r²SCAN predicts that an O vacancy with added 2 H near the interface of orthorhombic HfO2(100) on amorphous SiO2 (0.7 Å into the orthorhombic HfO2 from interface 1) (remark: one site in one model; not checked against measurements) has a binding energy (positive if bound) relative to 2 separate atoms of interstitial H 6.1 Å into the orthorhombic HfO2 (Fermi level at the CBM of orthorhombic HfO2) of 0.39 eV.